Simulation summary

compound  symmetry  system  theory  remark  result
ordered Hg₀.₂₅Zn₀.₇₅S₀.₂₅Te₀.₇₅  No. 160  under biaxial strain of +1.5% in the (0001) plane  Stillinger-Weber (force field)  -  energy difference ΔE with respect to the unstrained lattice 3.663 meV per atom; average in-plane stress (tensile positive) 1.376 GPa
Na₂O  No. 194  -  HSE06 hybrid DFT  doubtful: it relaxed to a cell whose proportions differ from the given one's by over 8%  computed VBM–CBM gap 1.60 eV
Sr₄Au₃Sb  No. 139  -  DFT (PBEsol)  -  atomic volume 27.9 Å³ per atom
BaPtZn₃  No. 221  -  DFT (PBEsol)  -  bulk modulus K 72 GPa
Sc₃Zn₂In  No. 123  -  DFT (PBEsol)  -  E_form -0.43 eV/atom
WPtS₄  No. 164  -  r²SCAN+rVV10  -  electronic density of states near the Fermi level (within about 0.2 eV) 0.184 states/eV per atom
KYNb₂O₆  No. 121  -  r2SCAN meta-GGA  -  E_form -2.93 eV/atom
ordered Ga₀.₅Al₀.₅P₀.₅As₀.₅  No. 25  external pressure of 6 GPa  DFT (PBEsol)  -  lattice parameter a 3.846 angstrom; cell length b 3.850 angstrom; c-axis lattice parameter 5.437 angstrom; calculated density 4.179 g cm⁻³; mean nearest-neighbour distance 2.341 angstrom; d_min(Ga–first shell) 2.326 angstrom
SrMoFeP₂  No. 119  parallel magnetic moments  DFT-LDA  -  magnetic moment 0.31 μ_B/atom
Mo₃RuIrPt  No. 38  external pressure of 8 GPa  revTPSS  -  electronic density of states near the Fermi level (within about 0.4 eV) 0.766 states/eV per atom
Lu₂RuIr  No. 225  -  MACE-MPA-0 (machine-learned potential)  -  isotropic aggregate V_P 3.916 km/s; transverse sound velocity v_t of the polycrystalline aggregate 2.095 km/s; Debye temperature (elastic) 263.4 K
VIrGe  No. 111  -  BLYP  doubtful: it includes the strain energy of another functional's geometry  E_form -0.27 eV/atom
Mn₃Co₃Ni₂  No. 71  under biaxial strain of +3% in the (100) plane  WC  -  computed VBM–CBM gap 0.00 eV
Ti₃V₂C₃N₂  No. 139  -  DFT (PBEsol)  -  bulk modulus K 301 GPa
AgRu₂Al₃In  No. 38  under biaxial strain of +2.4% in the (001) plane  r²SCAN+SOC  -  electronic density of states near the Fermi level (within about 0.4 eV) 0.386 states/eV per atom
Mg₂Hg₄SSe₅  No. 156  under biaxial strain of -2% in the (0001) plane  DFT (PBEsol)  -  energy difference ΔE with respect to the unstrained lattice 5.707 meV per atom; average in-plane stress (tensile positive) -1.645 GPa
CsCl-type IrAl  -  external pressure of 8 GPa  MACE-MPA-0 (machine-learned potential)  -  atomic volume 13.3 Å³ per atom
SrWO₄  No. 13  -  mBEEF  doubtful  average electron effective mass 2.98 m0
PbZn₇S₇Se  No. 156  -  SCAN  -  median optical transition energy E_med 5.984 eV
PtCu₆In  No. 187  external pressure of 2.5 GPa  r2SCAN meta-GGA  -  atomic volume 12.9 Å³ per atom
AgNaIn₂Se₄  No. 121  -  PET-OMat-S (machine-learned potential)  -  lowest zone-center optical phonon frequency (negative if imaginary) 37.20 cm^-1
NaP3  C2/m  -  DFT (PBEsol)  -  strong-absorption onset (α = 10 μm⁻¹) 0.650 eV; reflectance R at λ = 589 nm 61.02 %; 589 nm refractive index 1.774; extinction coefficient at 589 nm 3.242; 193 nm refractive index 1.619; extinction coefficient at 193 nm 1.083
Cd₂Zn₅Te₇  No. 160  -  Stillinger-Weber (force field)  -  atomic volume 29.9 Å³ per atom
ordered SbGaSe₁.₅Te₁.₅  No. 10  -  r²SCAN+D3(BJ)  -  electronic density of states near the Fermi level (within about 0.2 eV) 0.336 states/eV per atom
VCu₈  No. 139  -  DFT (PBEsol)  not the ground state  lowest zone-center optical phonon frequency (negative if imaginary) 138.9 cm^-1
Ti4Ir2Si3Ge  Amm2  -  r2SCAN meta-GGA  -  calculated density 8.215 g cm⁻³; mean nearest-neighbour distance 2.461 angstrom; lattice parameter a 3.919 angstrom; cell length b 8.729 angstrom; c-axis lattice parameter 8.660 angstrom; average distance from the Ir site to its 4 nearest neighbors 2.384 angstrom
ordered GeS₀.₄Se₀.₂Te₀.₄  No. 166  -  HSE06 hybrid DFT  -  computed minimum direct band gap 0.474 eV
LiPt₂  No. 227  -  HSE06 hybrid DFT  doubtful  electronic density of states near the Fermi level (within about 0.2 eV) 0.273 states/eV per atom
CaPb₂Te₃  No. 71  fixed CaSn₂Te₃ cell  HSE06 hybrid DFT  -  computed VBM–CBM gap 1.58 eV
La₂Pt₃Hg₃  No. 38  -  PET-OMAD-S (machine-learned potential)  -  lowest zone-center optical phonon frequency (negative if imaginary) 42.12 cm^-1
AgHg5Cu  I4mm  -  DFT (PBEsol)  -  atomic volume 19.6 Å³ per atom
RhMn3Ag2  Pm  -  r2SCAN meta-GGA  -  electronic density of states near the Fermi level (within about 0.2 eV) 0.550 states/eV per atom; spin polarization around the Fermi energy -20.71 %; highest spin magnetic moment among all atomic sites 4.285 Bohr magnetons